We ran HSEsol on La2Ni2GeAs in P-6m2 and found that its electronic density of states near the Fermi level (within about 0.2 eV) is 0.373 states/eV per atom.

When Mg2TaCu in I4/mmm is calculated with BLYP, the electronic density of states near the Fermi level (within about 0.2 eV) is 0.608 states/eV per atom.

We ran PBEsol on Nb3Zn2In in P4/mmm (lattice parameters set to Hf3Zn2In values) and found that its electronic density of states near the Fermi level (within about 0.2 eV) is 0.570 states/eV per atom.

When LuCu4In in F-43m is calculated with rev-vdW-DF2, the electronic density of states near the Fermi level (within about 0.2 eV) is 0.120 states/eV per atom.

We ran SOGGA on Sc2Mg in Cmcm and found that its electronic density of states near the Fermi level (within about 0.2 eV) is 1.385 states/eV per atom.

We ran PBEsol on Mg4PdSn in I422 (on the lattice of Mg4PdAl) and found that its electronic density of states near the Fermi level (within about 0.2 eV) is 0.402 states/eV per atom.

We ran r2SCAN+rVV10 on WPtS3Se in Cm and found that its electronic density of states near the Fermi level (within about 0.2 eV) is 0.502 states/eV per atom.

We ran WC on MgAu2Sn in Pm and found that its electronic density of states near the Fermi level (within about 0.2 eV) is 0.329 states/eV per atom and its Fermi-surface average of vF is 8.773 10⁵ m/s.

We ran BEEF-vdW on Zr2PdNiZn2In2 in P-4m2 and found that its electronic density of states near the Fermi level (within about 0.2 eV) is 0.410 states/eV per atom.

We ran LDA on SrIrAs in P63/mmc and found that its electronic density of states near the Fermi level (within about 0.2 eV) is 0.769 states/eV per atom.

When MgHfGa2 in P4/mmm is calculated with SOGGA, the electronic density of states near the Fermi level (within about 0.2 eV) is 0.332 states/eV per atom, the Fermi-surface average of vF is 7.346 10⁵ m/s, the shear modulus (VRH average) is 64.63 GPa, the Hill Young's modulus EH is 159.0 GPa, the second-order elastic constant C11 is 167.6 GPa and the second-order elastic constant C12 is 49.11 GPa.

We ran HSE06 on In3Al2P2Bi3 in R3m and found that its electronic density of states near the Fermi level (within about 0.2 eV) is 0.044 states/eV per atom.

We ran LDA on NiCu3 in Pm-3m (lattice parameters set to NiPt3 values) (remark: doubtful) and found that its electronic density of states near the Fermi level (within about 0.2 eV) is 0.608 states/eV per atom and its Fermi-surface average of vF is 3.709 10⁵ m/s.

When GaSb3Se4Te2 in R3m is calculated with optB88-vdW, the electronic density of states near the Fermi level (within about 0.2 eV) is 0.096 states/eV per atom.

When BaZn in Cmcm is calculated with N12, the electronic density of states near the Fermi level (within about 0.2 eV) is 0.889 states/eV per atom and the Fermi-surface average of vF is 2.895 10⁵ m/s.

We ran MS-PBEl on Sc3AsS2 in Immm and found that its electronic density of states near the Fermi level (within about 0.2 eV) is 0.443 states/eV per atom.